Calculated properties

hydroxylated monoclinic HfO2(-111), with 2.3 terminal OH and 2.3 bridging OH per nm², surface Hf atom (bonded to 6 O, and to N of the adsorbate; 1.7 Å below the adsorbate-free surface's top heavy atom) beside the adsorbed product of the step O-H* + O-Hf(NEtMe)3* → (O)2Hf(NEtMe)2* + HNEtMe (earlier: Hf(NEtMe)4 binds at O-H and loses NEtMe as HNEtMe), coverage 0.76 per nm²; r2SCAN ΔSCF on r2SCAN+rVV10 geometries (remark: its lab check passed, but had no case like this; the product may have lower forms; less sure for a transition metal in a compound); Hf 4f7/2 CLS relative to the substrate component 0.01 eV; initial-state component of the Hf 4f7/2 binding energy shift with respect to the substrate line 0.05 eV; final-state component of the Hf 4f7/2 CLS (referenced to the substrate line) -0.04 eV